Calculated properties

r2SCAN predicts that monoclinic Mg$_2$Cd$_2$Hg$_2$TeS$_5$ (C2) (-3% uniaxial deformation along [010]) has an E(ε) − E(0) of 1.629 meV per atom and a uniaxial stress (+ tensile, − compressive) of -0.628 GPa.

r2SCAN gives rhombohedral Na$_2$TaBiO$_6$ (R3) (-0.8% biaxial strain parallel to (10$\bar{1}$0)) an E(ε) − E(0) of 1.314 meV per atom and a direction-averaged in-plane stress σ$_{ip}$ (positive for tension) of -2.091 GPa.